With r2SCAN meta-GGA, we obtain for carbon at the coincidence-lattice interface between the (111) face of Cu and the (0001) face of Ti (most stable site, solute coverage 1 per 0.66 nm², surface-cell ratio 4:3, rotation angle 30°, Ti strain -0.6% and -0.6%) (remark: an idealized interface, with no sites tried inside the Ti; a lower, rearranged form isn't counted) a minimum C-Cu distance from the solute of 2.03 Å, a minimum C-Ti distance from the solute of 2.03 Å and an atomic volume of the C solute (Voronoi) of 8.8 Å³.